Computed values

[rev-vdW-DF2] α-cristobalite SiO2(101) with 4.9 single silanols per nm², band of the O-H stretch of OH bonded to Hf (the 3rd highest in wavenumber of 3 such; one mode per cell) at the reacting site before the step Hf-O-H* + Hf(NMe2)4 → Hf-O-Hf(NMe2)3* + HNMe2 (earlier: HfCl4 binds at O-H and loses Cl as HCl, then H2O replaces the grafted group's Cl with OH, releasing HCl (three times)), 1.6 nm² cell (remark: such values missed their lab check in r2SCAN+rVV10): harmonic wavenumber = 3683 cm-1
[GGA-PBEsol] otherwise H-terminated Si(001)-2×1, band of the Si-Ge stretch of GeH3 bonded to Si (mixed with the motion of the slab's own bonds; one mode per cell) at the reacting site after the step Ge2H6(g) → GeH3* + GeH3* (at the two atoms of one dimer (bare Si and bare Sn)), computational cell 2.4 nm² in area (remark: the product may have lower forms; less sure, as it couples to atoms that were held): harmonic wavenumber = 402 cm-1
[GGA-PBEsol] bare Ru(0001), band of the rock of CH3 bonded to N (mixed with the antisymmetric N-C stretch of CH3 bonded to N; the 3rd highest in wavenumber of 3 such; 2 modes per cell) at the reacting site before the step NMe2* → MeN=CH2* + H* (earlier: NMe2 is adsorbed alone), 1.0 nm² cell (remark: such values missed their lab check in r2SCAN+rVV10): harmonic wavenumber (intensity-weighted mean) = 1013 cm-1
[GGA-PBEsol] pristine (0001) facet of alpha-Al₂O₃, band of the rock of CH3 bonded to Si (mixed with the antisymmetric Si-C stretch of CH3 bonded to Si; the 3rd highest in wavenumber of 4 such; one mode per cell) at the reacting site after the step SiMe3Cl → SiMe3* + Cl*, computational cell 1.4 nm² in area (remark: such values missed their lab check in r2SCAN+rVV10; other bonds also changed, which the equation doesn't show; the product may have lower forms): harmonic wavenumber = 721 cm-1
[HSE06 at r2SCAN's lattice] zinc-blende CdTe (F-43m), P on Te's site next to a vacancy of Te, charge +1, Cs symmetry, local vibrational mode: the 2nd highest of 4 found about its light atoms: harmonic wavenumber (64-site cell, one k-point) = 315 cm-1
[GGA-PBEsol] amorphous HfO₂ surface model (OH coverage = 6.7 nm⁻²), band of the antisymmetric Mo-O stretch of O bonded to Hf and Mo (one mode per cell) at the reacting site after the step O-H* + MoO2Cl2 → O-MoO2Cl* + HCl, computational cell 1.2 nm² in area (remark: such values missed their lab check in r2SCAN+rVV10; one small patch, and a learned potential made the glass; the product may have lower forms): harmonic wavenumber = 779 cm-1
[RPBE at r2SCAN's lattice] cubic Y2O3 (Ia-3), F on O's site next to Si on Y's site, charge -2, C1 symmetry, local vibrational mode: the highest of 2 found about its light atoms, mainly a stretch of O-Si (remark: its lab check passed, but had no case like this; the structure may be metastable in r2SCAN): harmonic wavenumber = 651 cm-1
[GGA-PBEsol] adsorbate-free Mo(110), band of the bend of CH bonded to two C and Mo (mixed with the C-C stretch of CH bonded to two C and Mo; bend of CH bonded to two C and two Mo; the higher in wavenumber of 2 such; one mode per cell) at the reacting site before the step C5H5* → C5H4* + H* (earlier: Cp is adsorbed alone), computational cell 1.1 nm² in area (remark: such values missed their lab check in r2SCAN+rVV10): harmonic wavenumber = 1306 cm-1
[rev-vdW-DF2] β-Si3N4(0001) with 6.0 NH2 and 6.0 NH per nm², band of the antisymmetric N-H stretch of NH2 bonded to Si (one mode per cell) at the reacting site after the step N-H* + Hf(NMe2)4 → N-Hf(NMe2)3* + HNMe2, 1.5 nm² cell (remark: such values missed their lab check in r2SCAN+rVV10; the product may have lower forms): harmonic wavenumber = 3462 cm-1
[RPBE at r2SCAN's lattice] 4H-SiC (P63mc), S on Si's site, 4H polytype, charge 0, Cs symmetry, local vibrational mode: the highest of 4 found about its light atoms, mostly of atoms other than the defect's S, in a phonon gap (remark: its lab check passed, but had no case like this): harmonic wavenumber = 716 cm-1
[HSE] diamond-cubic Ge (Fd-3m), C on Ge's site next to interstitial F, at the measured lattice, charge +1, Cs symmetry, local vibrational mode: the 3rd highest of 4, mainly a stretch of Ge-F: harmonic wavenumber (64-site cell, one k-point) = 499 cm-1
[r²SCAN] wurtzite zinc monoxide (#186), substitutional aluminum on the zinc site paired with substitutional sodium on the zinc site, charge 0, C1 symmetry, local vibrational mode: the 2nd highest of 7, mainly a stretch of O-Al (remark: its lab check passed, but had no case like this): harmonic wavenumber = 692 cm-1, harmonic wavenumber (¹⁸O in place of ¹⁶O at an O 1.79 Å from the defect's Al) = 683 cm-1
[GGA-PBEsol] adsorbate-free Rh(111), band of the symmetric Rh-N stretch of N bonded to two C and two Rh (mixed with the motion of the slab's own bonds; one mode per cell) at the reacting site before the step NMe2* + H* → HNMe2 (earlier: HNMe2 dissociates at a bond to H), computational cell 1.0 nm² in area (remark: such values missed their lab check in r2SCAN+rVV10): harmonic wavenumber = 317 cm-1
[RPBE at r2SCAN's lattice] cubic magnesium monoxide (#225), substitutional nitrogen on the oxygen site, charge +4, Cs symmetry, local vibrational mode: the 3rd highest of 4, mainly a stretch of Mg-N (remark: its lab check passed, but had no case like this; may lie within the host's longitudinal optical band): harmonic wavenumber = 730 cm-1
[HSE06 at r2SCAN's lattice] hexagonal lanthanum sesquioxide, substitutional hafnium on the lanthanum site paired with substitutional silicon on the lanthanum site, charge +2, at a 4-fold site of O, C1 but nearly Cs symmetry, local vibrational mode: the highest of 4 found about its light atoms, mainly a stretch of O-Si (remark: its lab check passed, but had no case like this): harmonic wavenumber = 891 cm-1
[PBEsol at r2SCAN's lattice] zinc-blende gallium monoarsenide, gallium antisite on the arsenic site paired with substitutional silicon on the arsenic site, charge -1, Cs symmetry, local vibrational mode: the highest of 3 (remark: the structure may be metastable in r2SCAN): harmonic wavenumber (64-site cell, one k-point) = 378 cm-1